First-principles data

2H-ZnSe
functional: r2SCAN
formation enthalpy: -0.84 eV atom⁻¹
experimental value: ZnSe (F-43m): formation enthalpy = -163 kJ/mol

B3N2P in I-4m2
functional: PET-OMAD-S (machine-learned potential)
formation enthalpy: -0.63 eV atom⁻¹